First-principles data

| compound | case | theory | remark | integrated IR absorption intensity per cell, summed over both in-plane polarisations [km/mol] |
|---|---|---|---|---|
| a-SiO₂ terminated by OH at an areal density of 4.1 nm⁻² | band of the Si-O stretch of OH bonded to Si (mixed with the bend of OH bonded to Si; motion of the slab's own bonds; the higher in wavenumber of 2 such; one mode per cell) at the reacting site before the step O-H* + O-SiCl3* → (O)2SiCl2* + HCl (earlier: SiCl4 binds at O-H and loses Cl as HCl), computational cell 1.5 nm² in area | DFT (PBEsol) | not checked against measurements; one small patch, and a learned potential made the glass; rough, from few k-points | 220 |